AM05 gives ZnAuPtNi in P4/mmm (in the ferromagnetic phase) a calculated band gap of 0.00 eV.
PBEsol+SOC predicts that MoNb₂TaAs₄ in Pmm2 (remark: doubtful: the average over energy may be far from the value at the Fermi level itself, and can even change the other way) has an electronic density of states near the Fermi level (within about 0.2 eV) of 0.374 states/eV per atom.
PBEsol predicts that SnCoMn in I4mm has a calculated band gap of 0.00 eV.
PBEsol predicts that In₂Ag₃Cu₃ in R-3m (biaxial ε∥ = +1.5%, (10-10) plane) has a mean biaxial stress (tension positive) of 0.833 GPa.